Calculated properties

Ag16Hg7PdGe8S32 in P1; r2SCAN, without spin-orbit coupling, over all directions; average electron effective mass: 5.69 m_e
AlSi2C2N in Cmc21; r2SCAN, without spin-orbit coupling, over all directions; average electron effective mass: 0.41 m_e
ordered Mg0.8Cd0.2O in I4/m; HSE06 with spin-orbit coupling where it matters, over all directions; average electron effective mass: 0.33 m_e
PoO(TeO3) in Pnma; HSE06 with spin-orbit coupling where it matters, over all directions; average electron effective mass: 0.64 m_e
CuNbO3 in C2/m; r2SCAN+rVV10, without spin-orbit coupling, over all directions; average electron effective mass: 4.07 m_e
Si2(CN2)3 in R-3c; r²SCAN; average electron effective mass: 0.86 m_e
sodalite-type Ca4Al6O13; r2SCAN+rVV10; average electron effective mass: 0.48 m_e
Sr6Si2O9Te in Fm-3m; HSE06 with spin-orbit coupling where it matters, over all directions; average electron effective mass: 0.45 m_e